{"compound": "In2TaTi3", "space_group": "P4/mmm", "method": "PBEsol", "elastic stiffness c33 [GPa]": 150.1, "elastic stiffness c44 [GPa]": 91.70, "ν (Hill average)": 0.302, "v_L (polycrystal) [km/s]": 4.753, "aggregate shear-wave velocity V_S [km/s]": 2.533, "θ_D from the mean sound velocity [K]": 321.2}
{"compound": "tetragonal HfO3Sr", "space_group": "I4/mcm", "method": "r2SCAN", "unit cell dimension a [Å]": 5.743, "cell length c [Å]": 8.294, "calculated density [g cm⁻³]": 7.628, "average nearest-neighbour interatomic distance [Å]": 2.183, "shortest Hf–X distance (X in the first shell) [Å]": 2.074, "longest Hf–neighbour distance in the first coordination sphere [Å]": 2.077, "lab value": "HfO3Sr (perovskite): density 7.74 g/cm³ (from unit-cell volume)"}
{"compound": "AsGa7P6", "space_group": "R3m", "method": "r2SCAN", "mean atomic volume [Å³/atom]": 20.6}
{"compound": "InMgPdTi", "space_group": "P4mm", "method": "PBEsol", "lowest Γ-point phonon frequency excluding acoustic modes (imaginary reported as negative) [cm-1]": 88.16}